{"formula": "reaction [Sr(C2H4NO2)(H2O)7]⁺(aq) ⇌ [Sr(C2H4NO2)(OH)(H2O)6](aq) + H⁺(aq)", "case": "ligand, in any protonation state: glycinate", "xc": "r²SCAN-D4/SMD//B3LYP-D4 with 12 explicit outer waters", "remark": "the same calculation in ωB97M-V/SMD missed its lab check; the method's mean absolute error on like measurements is 2.6 log units", "acid dissociation exponent at 25 °C": 6.1}
{"formula": "aqueous deprotonation step [TeO(C6H4O2)(OH)3]⁻ → [TeO2(C6H4O2)(OH)2]²⁻ + H⁺", "case": "ligand, in any protonation state: catecholate", "xc": "ωB97M-V/C-PCM//B3LYP-D4 with no outer waters and a literature proton hydration energy", "remark": "the same calculation in ωB97M-V/SMD missed its lab check", "acid dissociation exponent at 25 °C": 15.9}
{"formula": "reaction [Au(NH2OH)(H2O)]⁺(aq) ⇌ [Au(NH2OH)(OH)](aq) + H⁺(aq)", "case": "ligand, in any protonation state: hydroxylamine", "xc": "r²SCAN-D4/SMD//B3LYP-D4 with no outer waters and a literature proton hydration energy", "remark": "the same calculation in ωB97M-V/SMD missed its lab check; the method's mean absolute error on like measurements is 4.0 log units", "acid dissociation exponent at 25 °C": 1.5}
{"formula": "the aqueous equilibrium [Cr(SO4)(H2O)5]⁺ ⇌ [Cr(SO4)(OH)(H2O)4] + H⁺", "case": "ligand, in any protonation state: sulfate", "xc": "r²SCAN-D4/SMD//B3LYP-D4 with no outer waters and a literature proton hydration energy", "remark": "the same calculation in ωB97M-V/SMD missed its lab check; the method's mean absolute error on like measurements is 4.0 log units", "acid dissociation exponent at 25 °C": -0.1}
{"formula": "the aqueous equilibrium [Ta(C2H3O2)(OH)5]⁻ ⇌ [TaO(C2H3O2)(OH)4]²⁻ + H⁺", "case": "ligand, in any protonation state: acetate", "xc": "DLPNO-CCSD(T)/CBS//B3LYP-D4 plus ωB97M-V/SMD solvation with no outer waters and a literature proton hydration energy", "remark": "the same calculation in ωB97M-V/SMD missed its lab check; the method's mean absolute error on like measurements is 4.4 log units", "acid dissociation exponent at 25 °C": 7.8}
{"formula": "the aqueous equilibrium [ScF2(H2O)4]⁺ ⇌ [ScF2(OH)(H2O)3] + H⁺", "xc": "r²SCAN-D4/SMD//B3LYP-D4 with no outer waters and a literature proton hydration energy", "remark": "the same calculation in ωB97M-V/SMD missed its lab check; the method's mean absolute error on like measurements is 4.0 log units", "acid dissociation exponent at 25 °C": 5.5}
{"formula": "the aqueous equilibrium [B(H2PO4)(OH)2] ⇌ [B(HPO4)(OH)2]⁻ + H⁺", "case": "ligand, in any protonation state: phosphate", "xc": "r²SCAN-D4/SMD//B3LYP-D4 with no outer waters and a literature proton hydration energy", "remark": "the same calculation in ωB97M-V/SMD missed its lab check; the method's mean absolute error on like measurements is 4.0 log units", "acid dissociation exponent at 25 °C": -0.8}
{"formula": "aqueous-phase deprotonation step [Pb(C6H4O2)(H2O)2] → [Pb(C6H4O2)(OH)]⁻ + H2O + H⁺", "case": "ligand, in any protonation state: catecholate", "xc": "r²SCAN-D4/SMD//B3LYP-D4 with no outer waters and a literature proton hydration energy", "remark": "the same calculation in ωB97M-V/SMD missed its lab check; the method's mean absolute error on like measurements is 4.0 log units", "acid dissociation exponent at 25 °C": 10.9}
{"formula": "aqueous reaction [Ce(C10H12N2O8)(H2O)2]⁻ → [Ce(C10H12N2O8)(OH)]²⁻ + H2O + H⁺", "case": "ligand, in any protonation state: ethylenediaminetetraacetate", "xc": "PBE0-D3(BJ)/SMD//B3LYP-D4 with no outer waters and a literature proton hydration energy", "remark": "the same calculation in ωB97M-V/SMD missed its lab check; the method's mean absolute error on like measurements is 4.1 log units", "acid dissociation exponent at 25 °C": 13.7}
{"formula": "acid dissociation [Zr(C2O4)2(H2O)4] ⇌ [Zr(C2O4)2(OH)(H2O)3]⁻ + H⁺ in water", "case": "ligand, in any protonation state: oxalate", "xc": "PBE0-D3(BJ)/SMD//B3LYP-D4 with 12 explicit outer waters", "remark": "the same calculation in ωB97M-V/SMD missed its lab check; the method's mean absolute error on like measurements is 2.2 log units", "acid dissociation exponent at 25 °C": 3.9}
{"formula": "[Y(C4H4O6)(H2O)5]⁺(aq) + H2O(aq) ⇌ [Y(C4H3O6)(H2O)6](aq) + H⁺(aq)", "case": "ligand, in any protonation state: L-tartrate", "xc": "PBE0-D3(BJ)/SMD//B3LYP-D4 with no outer waters and a literature proton hydration energy", "remark": "the same calculation in ωB97M-V/SMD missed its lab check; the method's mean absolute error on like measurements is 4.1 log units", "acid dissociation exponent at 25 °C": 13.2}
{"formula": "loss of H⁺ and H2O from [Sn(HSO4)(H2O)4]⁺ to give [Sn(SO4)(H2O)3] in water", "case": "ligand, in any protonation state: sulfate", "xc": "r²SCAN-D4/SMD//B3LYP-D4 with 12 explicit outer waters", "remark": "the same calculation in ωB97M-V/SMD missed its lab check; the method's mean absolute error on like measurements is 2.6 log units", "acid dissociation exponent at 25 °C": -2.8}
{"formula": "acid dissociation [Pb(C4H4O6)(H2O)] ⇌ [Pb(C4H3O6)(H2O)]⁻ + H⁺ in water", "case": "ligand, in any protonation state: L-tartrate", "xc": "r²SCAN-D4/SMD//B3LYP-D4 with no outer waters and a literature proton hydration energy", "remark": "the same calculation in ωB97M-V/SMD missed its lab check; the method's mean absolute error on like measurements is 4.0 log units", "acid dissociation exponent at 25 °C": 7.7}
{"formula": "loss of H⁺ from [Sc(H2PO4)(H2O)5]²⁺ to form [Sc(HPO4)(H2O)5]⁺ in aqueous solution", "case": "ligand, in any protonation state: phosphate", "xc": "LC-ωPBE-D3(BJ)/SMD//B3LYP-D4 with no outer waters and a literature proton hydration energy", "remark": "the same calculation in ωB97M-V/SMD missed its lab check; the method's mean absolute error on like measurements is 4.1 log units", "acid dissociation exponent at 25 °C": 2.6}
{"formula": "H⁺ release from aqueous [Cd(C5H7O2)(H2O)5]⁺ yielding dissolved [Cd(C5H7O2)(OH)(H2O)2] plus 2 H2O", "case": "ligand, in any protonation state: acetylacetonate", "xc": "ωB97M-V/SMD//B3LYP-D4 with no outer waters and a literature proton hydration energy", "remark": "this method missed its lab check; the method's mean absolute error on like measurements is 4.1 log units", "acid dissociation exponent at 25 °C": 6.8, "standard Gibbs energy of reaction (Δ_rG°) at 25 °C [kJ mol⁻¹]": 38.9}
{"formula": "[Co(C2H7NO)(H2O)4]³⁺(aq) ⇌ [Co(C2H6NO)(H2O)4]²⁺(aq) + H⁺(aq)", "case": "ligand, in any protonation state: ethanolamine", "xc": "r²SCAN-D4/SMD//B3LYP-D4 with 12 explicit outer waters", "remark": "the same calculation in ωB97M-V/SMD missed its lab check; the method's mean absolute error on like measurements is 2.6 log units", "acid dissociation exponent at 25 °C": 0.4}